rev-vdW-DF2 on r²SCAN+rVV10 geometries gives single Ta atom on freestanding 1T-TiS₂ monolayer with one S vacancy in the top S layer (remark: not checked against measurements; the atom pulls one of the sheet's from its place; a trap on the path costs more to leave; from below, a trap on the path costs more to leave; assumes that the spin changes freely) a ΔE‡ for downward passage through the sheet, relative to the landing site on the upper face of 1.35 eV and an Ea for penetration of the sheet from below, from the landing site of 1.03 eV.